Simulation summary

According to r2SCAN, the Σ13(431) symmetric tilt boundary about [-111] in face-centered cubic copper (remark: this method missed its lab check) has a grain boundary formation energy of 0.94 J/m^2 and a Vxs/A of 0.28 Å.
According to PBEsol, the symmetric tilt boundary Σ99 (557)[1-10] in Ir (fcc) (remark: the same calculation in r2SCAN missed its lab check; a lower structure may exist) has a σGB (grain boundary energy) of 1.604 J/m^2.